DFT results

[PBEsol on HSE06 geometries] diamond cubic Si, Au substitutional complexed with a Li interstitial defect (Au_Si–Li_i), charge 0, spin 1, about C3v symmetry, nucleus: Si with 3 Si at 2.35 to 2.36 Å, 1 Au at 2.45 Å and 1 Li at 2.70 Å, 2.45 Å from the atom with the most spin, mean of 3 alike (remark: the ground state is unsure; the isotropic part lacks core polarization): isotropic ²⁹Si hyperfine coupling a = -38.5 MHz, axial ²⁹Si hyperfine coupling b (A∥ = a + 2b) = -11.1 MHz
[PBEsol on HSE06 geometries] zinc-blende SiC, substitutional Mn impurity at the Si site (Mn_Si), 3C polytype, charge +1, spin 1, about Td symmetry, nucleus: Si with 4 C at 1.88 to 1.89 Å, 5.34 Å from the atom with the most spin, mean of 12 alike (remark: may be spin-contaminated; the isotropic part lacks core polarization): isotropic ²⁹Si hyperfine coupling a = -0.53 MHz, axial ²⁹Si hyperfine coupling b (A∥ = a + 2b) = -0.10 MHz
[r²SCAN on HSE06 geometries] HfZrO4 (hafnium zirconium oxide) (No. 7), substitutional Mg impurity at the Hf site complexed with a substitutional Si impurity at the Hf site (Mg_Hf–Si_Hf), polar orthorhombic phase, Hf and Zr in alternate (001) planes, charge -1, spin 1/2, about C1 symmetry, nucleus: Si with 4 O at 1.60 to 1.69 Å and 1 Zr at 2.94 Å, part of the defect, 3.24 Å from the atom with the most spin (remark: this charge is never the stable one; the isotropic part lacks core polarization): isotropic ²⁹Si hyperfine coupling a = 2.57 MHz, axial ²⁹Si hyperfine coupling b (A∥ = a + 2b) = -0.39 MHz
[DD-PBE0 on HSE06 geometries] zinc-blende SiGe, substitutional Co impurity at the Si site (Co_Si), an ordered alloy, charge -1, spin 1, about Cs symmetry, nucleus: Si with 4 Ge at 2.41 to 2.42 Å, 3.9 Å from the atom with the most spin, mean of 2 alike (remark: rough, as it's sensitive to the k-mesh; the isotropic part lacks core polarization): isotropic ²⁹Si hyperfine coupling a = -3.51 MHz, axial ²⁹Si hyperfine coupling b (A∥ = a + 2b) = 0.52 MHz
[r²SCAN on HSE06 geometries] β-Si3N4 (No. 176), Rh interstitial defect (Rh_i), charge -2, spin 1/2, about C3h symmetry, nucleus: Si with 4 N at 1.77 to 1.85 Å and 1 Rh at 2.47 Å, 2.47 Å from the atom with the most spin, mean of 3 alike (remark: this charge is never the stable one; the isotropic part lacks core polarization): isotropic ²⁹Si hyperfine coupling a = -40.0 MHz, axial ²⁹Si hyperfine coupling b (A∥ = a + 2b) = -7.26 MHz
[PBEsol on HSE06 geometries] low quartz (SiO2), substitutional C impurity at the O site complexed with a Na interstitial defect (C_O–Na_i), charge 0, spin 1/2, about C1 symmetry, nucleus: Si with 3 O at 1.61 to 1.64 Å and 1 C at 1.82 Å, 1.82 Å from the atom with the most spin (remark: the isotropic part lacks core polarization): isotropic ²⁹Si hyperfine coupling a = 38.2 MHz, axial ²⁹Si hyperfine coupling b (A∥ = a + 2b) = -1.43 MHz
[PBEsol on HSE06 geometries] zircon (ZrSiO4), substitutional N impurity at the O site complexed with a substitutional N impurity at the O site (N_O–N_O), charge -1, spin 1/2, about C1 symmetry, nucleus: Si with 3 O at 1.62 to 1.63 Å and 1 N at 1.71 Å, 1.71 Å from the atom with the most spin (remark: this charge is never the stable one; the isotropic part lacks core polarization): isotropic ²⁹Si hyperfine coupling a = 24.5 MHz, axial ²⁹Si hyperfine coupling b (A∥ = a + 2b) = 1.02 MHz
[r²SCAN on HSE06 geometries] Si2N2O (No. 36), substitutional Cr impurity at the Si site (Cr_Si), charge -1, spin 3/2, about C1 symmetry, nucleus: Si with 1 O at 1.62 Å and 3 N at 1.66 to 1.74 Å, 3.02 Å from the atom with the most spin (remark: the isotropic part lacks core polarization): isotropic ²⁹Si hyperfine coupling a = -7.82 MHz, axial ²⁹Si hyperfine coupling b (A∥ = a + 2b) = -0.59 MHz
[r²SCAN on HSE06 geometries] monoclinic ZrO2 (P21/c), Si on Zr's site next to Si on Zr's site, charge -1, spin 1/2, about C1 symmetry, nucleus: Si with 4 O at 1.64 to 1.67 Å, part of the defect, 5.87 Å from the atom with the most spin (remark: this charge is never the stable one; the isotropic part lacks core polarization): isotropic ²⁹Si hyperfine coupling a = 0.01 MHz, axial ²⁹Si hyperfine coupling b (A∥ = a + 2b) = -0.05 MHz
[PBEsol on HSE06 geometries] HfSiO4 (I41/amd), Si on Hf's site next to Ti on Hf's site, charge +1, spin 1/2, about C1 symmetry, nucleus: Si with 5 O at 1.72 to 1.85 Å and 1 Si at 2.53 Å, part of the defect, 3.05 Å from the atom with the most spin (remark: the isotropic part lacks core polarization): isotropic ²⁹Si hyperfine coupling a = 2.33 MHz, axial ²⁹Si hyperfine coupling b (A∥ = a + 2b) = -0.29 MHz
[PBEsol on HSE06 geometries] cubic InP (No. 216), substitutional Si impurity at the In site complexed with an In-site vacancy (Si_In–V_In), charge -1, spin 1/2, about C1 symmetry, nucleus: Si with 4 P at 2.24 to 2.33 Å, part of the defect, 4.98 Å from the atom with the most spin (remark: the isotropic part lacks core polarization): isotropic ²⁹Si hyperfine coupling a = 0.68 MHz, axial ²⁹Si hyperfine coupling b (A∥ = a + 2b) = -0.10 MHz
[HSE] zinc-blende GaAs, Ga antisite on the As site complexed with a substitutional Si impurity at the As site (Ga_As–Si_As), charge 0, spin 1/2, about C1 symmetry, nucleus: Si with 4 Ga at 2.36 to 2.45 Å, part of the defect, 4.09 Å from the atom with the most spin (remark: sensitive to the k-mesh; the isotropic part lacks core polarization): isotropic ²⁹Si hyperfine coupling a = -0.23 MHz, axial ²⁹Si hyperfine coupling b (A∥ = a + 2b) = -1.25 MHz